Computed values

At the HSE level, an yttrium atom occupying a silicon lattice site (YSi) in quartz (SiO2) in P3221 (charge +1, spin 1, about C1 symmetry, nucleus: O with 1 Si at 1.66 Å, with the most spin) (remark: a lower, rearranged state exists) shows a net p spin on the atom (in its PAW sphere) of 0.736 electrons.
According to HSE, an interstitial nickel atom (Ni_i) in monoclinic HfO2 (charge +1, spin 1/2, about Ci symmetry, nucleus: O with 1 Ni at 1.98 Å and 3 Hf at 2.09 to 2.17 Å, 1.98 Å from the atom with the most spin, mean of 2 alike) has a net p spin on the atom (in its PAW sphere) of 0.026 electrons.